DFT results

Within r²SCAN+rVV10 with HSE06 band edges, the tetragonal HgCdTe₂ (001) [zincblende (100)]/cubic PbTe (100) interface (remark: this method missed its lab check) is found to have a CBO (film relative to the substrate) of -0.21 eV.